Simulation summary

When the V_Mg–Ti_Mg complex in MgO (in its lowest form at each charge) is calculated with HSE06 (remark: not checked against measurements), the relaxation volume (charge 0) is 0.9 Å³, the slope of the formation energy with tensile biaxial strain in the (001) plane (charge 0, minimum over orientations) is -23 meV/%, the slope of the formation energy with tensile biaxial strain in the (001) plane (charge 0, maximum over orientations) is 9 meV/%, the slope of the formation energy with tensile strain under uniaxial stress along [110] (charge 0, minimum over orientations) is -11 meV/% and the slope of the formation energy with tensile strain under uniaxial stress along [110] (charge 0, maximum over orientations) is 13 meV/%.